Computed values

Task: estimate the r2SCAN result for cleavage through a sheet of Ag on Ru sites in the (0001) plane of hexagonal Ru in P63/mmc (3.95 Ag per nm² or 1 per 4 primitive cells of the plane, neutral cell, cut between atomic planes 2.13 Å apart) (remark: this method missed its lab check).
Answer: change in the relaxed work of separation per Ag atom (its segregation energy from the crystal to the new surface, negative if it embrittles) -1.77 eV and relative change in the relaxed work of separation (from the pure crystal's) -19.5 %